DFT results

The (010) surface of HfZr5N3 (Cmmm) (ending in Zr over Zr2N2 and Hf) was studied in r2SCAN, where its tensile surface stress averaged over directions equals 1.7 N/m.